Computed values

We ran HSE06 on O_i point defect near the interface of a-Al2O3 on a-In3GaZn2O8 (0.3 Å from interface 1 on the a-Al2O3 side, q = 0: 3 Al neighbours, q = -2: 3 Al + 1 In neighbours) (remark: one site in one model; the defect moves or rebonds away from this site; this method missed its lab check) and found that its (0/-2) charge transition level above the VBM of amorphous In3GaZn2O8 is 1.95 eV, its E_C − E_t (0/-2, a-In3GaZn2O8) is 0.31 eV, its (0/-2) charge transition level above the VBM of amorphous Al2O3 is 1.79 eV and its E_C − E_t (0/-2, a-Al2O3) is 3.64 eV.
When N_O point defect close to the interface of amorphous HfO2 on amorphous In3GaZn2O8 (site in the amorphous In3GaZn2O8 film, 2.6 Å off interface 1, bonds to 3 indium and 1 zinc) is calculated with TASK (remark: one site in one model; a metastable level in HSE06; the glass itself may hold the carrier; includes a wider rearrangement of the stack; the same calculation in HSE06 missed its lab check), the (+2/+1) charge transition level above the VBM of amorphous In3GaZn2O8 is 0.84 eV and the (+1/0) charge transition level above the VBM of amorphous In3GaZn2O8 is 0.26 eV.